Q: What does RPBE//rev-vdW-DF2 give for CCHCHCC on the Al-terminated (110) surface of D0₂₃ ZrAl₃ (remark: the same calculation in rev-vdW-DF2 missed its lab check)?
A: The E_f (vs. CH₄(g), H₂(g)) is 8.27 eV.

Q: What does RPBE//rev-vdW-DF2 give for CH₃CHI on CH₂CHCHCH₂-precovered Ru(0001) (2.0 CH₂CHCHCH₂/nm²) (supercell area of 1.02 nm²) (remark: the same calculation in rev-vdW-DF2 missed its lab check on clean surfaces; an adsorbed state may be short-lived)?
A: The formation energy taking CH₄(g), HI(g) and H₂(g) as reference states is 3.35 eV and the change in adsorption energy relative to the clean surface (positive = weaker binding) is 0.02 eV.